DFT results

Within PBEsol+DMFT, Co₂Al₂Si (P3̄m1, No. 164) is found to have a largest screened d-shell local moment in the paramagnetic phase of 0.118 μB, a largest unscreened (instantaneous) d-shell local moment of 1.313 μB and a quasiparticle mass renormalisation of 1.269.